| Crystal | Case | Functional | Remark | Result |
|---|---|---|---|---|
| α-quartz SiO2(0001) with 9.7 geminal OH groups per nm² | etch step (*O)2Si(OH)2 + FNO(g) → (*O)2SiF(OH) + OH(NO)(g) (FNO replacing OH), 1.44 nm² cell | transition-state theory on RPBE//r2SCAN+rVV10 | r2SCAN+rVV10 missed its lab check on barriers; a lower path may exist | log10 of the rate of crossing the barrier in s⁻¹ (from the gas at 1 Torr, per free site, 25 °C) -16.2; log10 of the rate of crossing the barrier in s⁻¹ (from the gas at 1 Torr, per free site, 250 °C) -9.1; log10 of the rate of crossing the barrier in s⁻¹ (from the gas at 1 Torr, per free site, 600 °C) -5.1 |
| Si(110) with a single hydrogen atom chemisorbed on each first-layer silicon atom | etch step (*Si)(*SiH)2SiH + MeOH(g) → (*Si)(*SiH)2Si(OCH3) + H2(g) (MeOH replacing H), 1.25 nm² cell | transition-state theory on rev-vdW-DF2//r2SCAN+rVV10 | r2SCAN+rVV10 missed its lab check on barriers | log10 of the rate of crossing the barrier in s⁻¹ (from the gas at 1 Torr, per free site, 25 °C) -18.1; log10 of the rate of crossing the barrier in s⁻¹ (from the gas at 1 Torr, per free site, 250 °C) -9.5; log10 of the rate of crossing the barrier in s⁻¹ (from the gas at 1 Torr, per free site, 600 °C) -4.8; log10 of the rate constant of crossing the barrier in s⁻¹ (from the adsorbed state, 25 °C) -11.1; log10 of the rate constant of crossing the barrier in s⁻¹ (from the adsorbed state, 250 °C) -1.4 |